## monoclinic Bi$_{3}$SbSc$_{4}$ (010) surface in P2/c, 8.3 Å slab
DFT-LDA results
density of states within about 0.2 eV of the Fermi level: 0.431 states/eV per atom

## TiMnFeCo in F-43m, (110) surface, 4.0 Å film
vdW-DF-C09 results
remark: doubtful
density of states within about 0.2 eV of the Fermi level: 1.298 states/eV per atom
spin polarisation near the Fermi level: -50.59 %
largest spin moment on one atom: 3.295 μB

## AuGeLa$_{2}$, (110)-oriented film, slab thickness of about 10 Å, indexed in the ordered cell, La atoms nearest the surface replaced with Y
r2SCAN meta-GGA results
density of states within about 0.2 eV of the Fermi level: 0.922 states/eV per atom

## orthorhombic La$_{3}$NiPt$_{2}$Sn$_{2}$Zn (010) surface in Amm2, 19.4 Å slab
HSEsol results
density of states within about 0.2 eV of the Fermi level: 0.530 states/eV per atom

## monoclinic Ir$_{7}$Rh$_{3}$ (010) surface in C2/m, 7.6 Å slab
OFR2 results
density of states within about 0.2 eV of the Fermi level: 1.601 states/eV per atom

## PdNi4S8 in F-43m, (001) surface, 14.2 Å film
r2SCAN+rVV10 results
density of states within about 0.2 eV of the Fermi level: 0.490 states/eV per atom

## Ni2AgSi, (110) film, about 8 Å thick (on the ordered crystal's own axes)
optB86b-vdW results
density of states within about 0.2 eV of the Fermi level: 0.490 states/eV per atom

## orthorhombic GaOSc$_{3}$ (110) surface in Cmcm, 12.7 Å slab
r2SCAN+D3(BJ)-ATM results
density of states within about 0.2 eV of the Fermi level: 0.751 states/eV per atom

## monoclinic Au$_{2}$PdSn$_{4}$ in C2/m
GGA-PBEsol results
density of states within about 0.2 eV of the Fermi level: 0.338 states/eV per atom

## InRuZr, (010)-oriented film, ~12 Å thick ({001} of the parent tetragonal lattice), outermost In replaced by Zn
r2SCAN meta-GGA results
density of states within about 0.2 eV of the Fermi level: 0.673 states/eV per atom

## hexagonal GaPtTi in P6$_{3}$/mmc
GGA-PBEsol results
density of states within about 0.2 eV of the Fermi level: 0.597 states/eV per atom

## CuAu-type IrNb (101) surface, 6.9 Å slab
MS-B86bl results
remark: doubtful: the cells may differ in a second way, such as a distortion that only some of them made, so their differences needn't come from the stated change
density of states within about 0.2 eV of the Fermi level: 0.993 states/eV per atom